DFT results

| crystal | system | theory | remark | out-of-plane component of the cation–anion relative polar displacement for cation layer 1 [angstrom] | out-of-plane component of the cation–anion relative polar displacement for cation layer 2 [angstrom] | out-of-plane component of the cation–anion relative polar displacement for cation layer 3 [angstrom] | out-of-plane component of the cation–anion relative polar displacement for cation layer 4 [angstrom] | out-of-plane component of the cation–anion relative polar displacement for cation layer 5 [angstrom] | out-of-plane component of the cation–anion relative polar displacement for cation layer 6 [angstrom] |
|---|---|---|---|---|---|---|---|---|---|
| (0001)-oriented wurtzite-type AlN between Zr-terminated ZrB2(0001) electrodes at zero bias | film thickness 8 cation planes, AlB2-type ZrB2 electrodes strained to the film, sharp interfaces, single domain, plane index increasing in the direction of P | r²SCAN+rVV10 | not checked against measurements | 0.65 | 0.61 | 0.62 | 0.62 | 0.62 | 0.62 |
| wurtzite-phase Al0.75Sc0.25N(0001) layer between two copper (111) contacts held at the same potential | 8 cation monolayers, alloy ordered with zigzag chains of the minor cation, misfit taken up by straining the fcc Cu, atomically abrupt interfaces, no domain walls, numbering starts at the interface with negative polarization charge | r²SCAN+rVV10 | not checked against measurements | 0.55 | 0.55 | 0.55 | 0.55 | 0.55 | 0.55 |
| wurtzite AlN(0001) slab between two TiN(110) contacts held at equal potential | 8 cation layers, rock-salt TiN strained to match the film, abrupt interfaces, single domain, layers numbered along the polarization direction | r²SCAN+rVV10 | not checked against measurements; the electrode is strained by up to 6.0% | 0.56 | 0.55 | 0.56 | 0.56 | 0.56 | 0.56 |
| (0001)-oriented wurtzite-type GaN between B-terminated TiB2(0001) electrodes at zero bias | film thickness 8 cation planes, AlB2-type TiB2 electrodes strained to the film, sharp interfaces, single domain, plane index increasing in the direction of P | r²SCAN+rVV10 | not checked against measurements; the electrode is strained by up to 5.2% | 0.66 | 0.66 | 0.66 | 0.65 | 0.66 | 0.66 |
| wurtzite-phase AlN(0001) layer between two nickel (111) contacts held at the same potential | tFE = 8 cation layers, Ni (fcc) strained to the FE, abrupt interfaces, single domain, P pointing toward higher layer numbers | r²SCAN+rVV10 | not checked against measurements | 0.57 | 0.59 | 0.59 | 0.59 | 0.59 | 0.59 |
| short-circuited Rh/KNbO3/Rh heterostructure (tetragonal P4mm film, all layers (001)-oriented) | 17 cation planes thick, ending in NbO2, fcc Rh strained to fit the film, abrupt single-domain model, planes counted from the interface that the polarization points away from | r²SCAN+rVV10 | not checked against measurements | 0.03 | 0.11 | 0.12 | 0.08 | 0.12 | 0.07 |
| FE PbTiO3 (tetragonal, P4mm, (001) orientation) between the Rh-terminated faces of two RhAl(001) electrodes shorted together | 16 cation planes thick, ending in TiO2 below and PbO above, CsCl-type RhAl strained to fit the film, abrupt single-domain model, polarized away from the top interface, planes counted from the interface that the polarization points away from | r²SCAN+rVV10 | not checked against measurements; the electrode is strained by up to 7.8% | 0.44 | 0.22 | 0.36 | 0.26 | 0.34 | 0.27 |
| (111)-oriented polar orthorhombic Hf0.5Zr0.5O2 (space group Pca2_1) between short-circuited nitrogen-terminated MoN(0001) electrodes | 6 cation planes thick, ordered alloy, NiAs-type MoN strained to fit the film, abrupt single-domain model, polarization counted from cubic fluorite, planes counted from the interface that the polarization points away from | r²SCAN+rVV10 | not checked against measurements; the electrode is strained by up to 5.4%; an electrode reconstructed | 0.06 | 0.14 | 0.15 | 0.15 | 0.15 | 0.24 |
| short-circuited Cr/PbTiO3/Cr heterostructure (tetragonal P4mm film, all layers (001)-oriented) | 17 cation planes thick, ending in TiO2, bcc Cr strained to fit the film, abrupt single-domain model, planes counted from the interface that the polarization points away from | r²SCAN+rVV10 | not checked against measurements | 0.32 | 0.40 | 0.30 | 0.41 | 0.30 | 0.40 |
| FE BaTiO3 (tetragonal, P4mm, (001) orientation) between the Ir-terminated faces of two IrAl(001) electrodes shorted together | 16 cation planes thick, ending in TiO2 below and BaO above, CsCl-type IrAl strained to fit the film, abrupt single-domain model, polarized away from the top interface, planes counted from the interface that the polarization points away from | r²SCAN+rVV10 | not checked against measurements; the electrode is strained by up to 6.2% | 0.46 | 0.15 | 0.15 | 0.16 | 0.13 | 0.14 |
| shorted metal-ferroelectric-metal structure of Pca2_1 Hf0.5Zr0.5O2(111) with Ru(0001) as top and bottom electrodes | 6 cation planes thick, ordered alloy, hcp Ru strained to fit the film, abrupt single-domain model, polarization counted from cubic fluorite, with 1/2 F added for each outermost cation at its top interface, polarized toward the top interface, planes counted from the interface that the polarization points away from | r²SCAN+rVV10 | not checked against measurements | 0.17 | 0.20 | 0.19 | 0.19 | 0.19 | 0.09 |
| polar orthorhombic Hf0.5Zr0.5O2(111) thin film (space group Pca2_1) with iridium (111) top and bottom electrodes shorted together | single-domain ordered-alloy slab with 8 cation planes, face-centered cubic iridium strained to match it, abrupt contacts, P = 0 for cubic fluorite, planes indexed in the direction of P | r²SCAN+rVV10 | not checked against measurements | 0.13 | 0.18 | 0.17 | 0.17 | 0.17 | 0.17 |
| FE PbTiO3 (tetragonal, P4mm, (001) orientation) between the Ni-terminated faces of two NiAl(001) electrodes shorted together | 17 cation-containing layers counted from one interface to the other in the polarization direction, PbO facing the electrodes, NiAl of CsCl type strained into registry with the film, atomically abrupt, monodomain | r²SCAN+rVV10 | not checked against measurements | 0.47 | 0.26 | 0.43 | 0.31 | 0.41 | 0.31 |
| wurtzite-phase Al0.67Sc0.33N(0001) layer between two molybdenum (110) contacts held at the same potential | 8 cation planes thick, ordered alloy with zigzag chains of the rarer cation, bcc Mo strained to fit the film, abrupt single-domain model, with 2/3 N added for each outermost cation at its top interface, polarized away from the top interface, planes counted from the interface that the polarization points away from | r²SCAN+rVV10 | not checked against measurements; an electrode reconstructed | 0.47 | 0.49 | 0.49 | 0.49 | 0.49 | 0.49 |
| short-circuited Ag/KNbO3/Ag heterostructure (tetragonal P4mm film, all layers (001)-oriented) | 17 cation planes thick, ending in NbO2, fcc Ag strained to fit the film, abrupt single-domain model, polarity named as it started, planes counted from the interface that the polarization points away from | r²SCAN+rVV10 | not checked against measurements; the film lost most of its polarization as it relaxed | 0.24 | 0.14 | 0.20 | 0.11 | 0.16 | 0.09 |
| short-circuited RuO2(101)/ZnO(0001)/RuO2(101) capacitor with a wurtzite film and O-terminated electrodes | 8 cation planes thick, rutile RuO2 strained to fit the film, abrupt single-domain model, planes counted from the interface that the polarization points away from | r²SCAN+rVV10 | not checked against measurements | 0.57 | 0.58 | 0.59 | 0.59 | 0.59 | 0.59 |